{"formula": "Be3CoSe4", "sg": "P-43m, #215", "case": "temperature: 300", "xc": "Boltzmann equation in the hybrid HSE06", "mean relative phonon linewidth at room temperature (BTE, HSE06) [%]": 0.37, "κC/(κP + κC) at room temperature (phonon BTE, HSE06) [%]": 0.56}
{"formula": "Cs2CoTeO6", "sg": "P-3m1, #164", "case": "temperature: 300", "xc": "Boltzmann equation in the hybrid HSE06", "mean relative phonon linewidth at room temperature (BTE, HSE06) [%]": 3.41, "κC/(κP + κC) at room temperature (phonon BTE, HSE06) [%]": 10.22}
{"formula": "BiNiO4", "sg": "I41md, #109", "case": "temperature: 300", "xc": "Boltzmann equation in the hybrid HSE06", "mean relative phonon linewidth at room temperature (BTE, HSE06) [%]": 1.34}
{"formula": "Tl2MgNiAl10F36", "sg": "P-1, #2", "case": "temperature: 300", "xc": "Boltzmann equation in the hybrid HSE06", "mean relative phonon linewidth at room temperature (BTE, HSE06) [%]": 2.39, "κC/(κP + κC) at room temperature (phonon BTE, HSE06) [%]": 44.19}